Calculated properties

crystal  system  theory  remark  Arrhenius activation energy for molecular desorption (250 °C) [eV]  log10[k_des,mol (s⁻¹)] at 150 °C  log10[k_des,mol (s⁻¹)] at 250 °C  log10[k_des,mol (s⁻¹)] at 350 °C  log10[k_des,mol (s⁻¹)] at 450 °C
clean (110) facet of W  (2,4-dimethylpentadienyl)(ethylcyclopentadienyl)ruthenium adsorbed, supercell area of 1.13 nm²  transition-state theory on optB88-vdW//r²SCAN+rVV10  not checked against measurements; crowded by its periodic images; the adsorbed molecule has a nearly broken bond  3.69  -23.9  -15.5  -9.8  -5.7